DFT results

Within DFT (PBEsol), a neutral Si vacancy in beta-Si3N4 [P63/m] (28-atom cell) (remark: doubtful: the moment doesn't fit the electron count, so bands are partly filled on this k-mesh) is found to have a total magnetization of the cell of 3.473 μB and a largest single-site spin moment (m$_{max}$) of 0.653 μB.
The neutral Al vacancy (site 2 of 2) in monoclinic Al$_3$GaIn$_2$P$_6$ [Cm] (supercell of 36 atoms) was studied in DFT (PBEsol) (remark: doubtful: the moment doesn't fit the electron count, so bands are partly filled on this k-mesh), where its total magnetization of the cell equals 1.111 μB and its largest single-site spin moment (m$_{max}$) equals 0.416 μB.
Within DFT-LDA, the neutral Mo vacancy in 3R-MoSe$_2$ [R3m] (supercell of 36 atoms) (remark: doubtful: the moment doesn't fit the electron count, so bands are partly filled on this k-mesh) is found to have a total magnetization of the cell of 1.142 μB and a largest single-site spin moment (m$_{max}$) of 0.206 μB.
Within PBE+D3(BJ), a vanadium substitutional on Ti in trigonal SnTiS$_3$Se [P3m1] (1 of 4 replaced) (remark: doubtful: the moment doesn't fit the electron count, so bands are partly filled on this k-mesh) is found to have a total magnetization of the cell of 1.251 μB and a largest single-site spin moment (m$_{max}$) of 1.181 μB.
Within DFT (PBEsol), an As substitutional on S (site 4 of 4) in orthorhombic SrB$_4$S$_7$ [Pmn2$_1$] (doped with 7.14% arsenic) is found to have a total magnetization of the cell of 1.001 μB and a largest single-site spin moment (m$_{max}$) of 0.339 μB.
A C substitutional on N (site 2 of 4) in orthorhombic Zn$_2$Ca$_3$BaN$_4$ [Amm2] (1 of 12 replaced) was studied in PW91 (remark: doubtful: the moment doesn't fit the electron count, so bands are partly filled on this k-mesh), where its total magnetization of the cell equals 0.821 μB and its largest single-site spin moment (m$_{max}$) equals 0.228 μB.
The neutral O vacancy in tetragonal Cr$_2$ZnO$_4$ [I4$_1$/amd] (supercell of 28 atoms) was studied in r²SCAN+rVV10, where its total magnetization of the cell equals 0.000 μB and its largest single-site spin moment (m$_{max}$) equals 2.440 μB.
The neutral Sc vacancy in delafossite ScCuO$_2$ [R$\bar{3}$m] (supercell of 28 atoms) was studied in DFT (PBEsol) (remark: doubtful), where its total magnetization of the cell equals 1.056 μB and its largest single-site spin moment (m$_{max}$) equals 0.225 μB.
Within DFT (PBE), a Te substitutional on As (site 4 of 4) in monoclinic Al$_3$In$_2$As$_4$Sb [Cm] (1 of 12 replaced) (remark: doubtful) is found to have a total magnetization of the cell of 0.093 μB and a largest single-site spin moment (m$_{max}$) of 0.004 μB.
The neutral As vacancy in rhombohedral AlBAsSb [R3m] (supercell of 28 atoms) was studied in vdW-DF-C09, where its total magnetization of the cell equals 0.957 μB and its largest single-site spin moment (m$_{max}$) equals 0.395 μB.
Within DFT (PBEsol), a vanadium substitutional on Ti (site 1 of 2) in orthorhombic Ti$_3$HfO$_8$ [C222] (1 of 9 replaced) is found to have a total magnetization of the cell of 1 μB and a largest single-site spin moment (m$_{max}$) of 0.710 μB.
An Y substitutional on Ba in fluorite-type BaF$_2$ (1 of 8 replaced) was studied in DFT-LDA (remark: doubtful), where its total magnetization of the cell equals 0.106 μB and its largest single-site spin moment (m$_{max}$) equals 0.002 μB.
A substitutional Hg impurity at the Al site (HgAl) in ordered InGa$_{0.5}$Al$_{0.5}$O$_{3}$ [R3, rhombohedral] (1 of 4 replaced) was studied in DFT-LDA, where its total magnetization of the cell equals 1 μB and its largest single-site spin moment (m$_{max}$) equals 0.110 μB.
Within DFT (PBEsol), the neutral Cs vacancy in GaCsS$_2$-mC16 [C2/c] (supercell of 32 atoms) (remark: doubtful) is found to have a total magnetization of the cell of 0.002 μB and a largest single-site spin moment (m$_{max}$) of 0.000 μB.
A Ta substitutional on W in tetragonal MoWO$_6$ [P4cc] (1 of 4 replaced) was studied in DFT (PBE) (remark: doubtful), where its total magnetization of the cell equals 0.455 μB and its largest single-site spin moment (m$_{max}$) equals 0.041 μB.
The neutral P vacancy (site 3 of 5) in trigonal Al$_3$Ga$_3$P$_5$As [P3m1] (supercell of 36 atoms) was studied in WC (remark: doubtful: the moment doesn't fit the electron count, so bands are partly filled on this k-mesh), where its total magnetization of the cell equals 0.871 μB and its largest single-site spin moment (m$_{max}$) equals 0.056 μB.
The neutral Mo vacancy in hexagonal WMoS$_4$ [P$\bar{6}$m2] (supercell of 24 atoms) was studied in DFT (PBE) (remark: doubtful: the moment doesn't fit the electron count, so bands are partly filled on this k-mesh), where its total magnetization of the cell equals 1.813 μB and its largest single-site spin moment (m$_{max}$) equals 0.226 μB.
An Au substitutional on Ni in tetragonal NiCo$_2$Fe$_3$ [P4/mmm] (1 of 4 replaced) was studied in DFT (PBE) (remark: doubtful), where its total magnetization of the cell equals 47.44 μB.
Within DFT (PBE), the neutral Si vacancy (site 1 of 3) in trigonal Si$_6$GeC$_5$ [P31m] (supercell of 36 atoms) (remark: doubtful) is found to have a total magnetization of the cell of 0.459 μB and a largest single-site spin moment (m$_{max}$) of 0.033 μB.
A Bi substitutional on Sn (site 1 of 3) in trigonal SnSiC$_2$ [P3m1] (1 of 9 replaced) was studied in WC (remark: doubtful), where its total magnetization of the cell equals 0.057 μB and its largest single-site spin moment (m$_{max}$) equals 0.017 μB.
Within DFT-LDA, neutral antisite Ga on the As sublattice in ZB GaAs (supercell of 32 atoms) (remark: doubtful: the moment doesn't fit the electron count, so bands are partly filled on this k-mesh) is found to have a total magnetization of the cell of 0.885 μB and a largest single-site spin moment (m$_{max}$) of 0.112 μB.
Within PW91, an As substitutional on S (site 2 of 2) in 4H-ZnS (1 of 16 replaced) (remark: doubtful: the moment doesn't fit the electron count, so bands are partly filled on this k-mesh) is found to have a total magnetization of the cell of 0.556 μB and a largest single-site spin moment (m$_{max}$) of 0.117 μB.
A Ga substitutional on Si in monoclinic GeSiN$_2$O [Cm] (doped with 25% gallium) was studied in r2SCAN meta-GGA (remark: doubtful), where its total magnetization of the cell equals 1 μB and its largest single-site spin moment (m$_{max}$) equals 0.258 μB.
Within r2SCAN meta-GGA, a neutral Sb vacancy in BSbO4 [I-4] (24-atom cell) is found to have a total magnetization of the cell of 5 μB and a largest single-site spin moment (m$_{max}$) of 1.017 μB.